formula  space group  theory  effective mass of electrons [m_0]
K2Cs2SSe  P4mm  MS2  0.39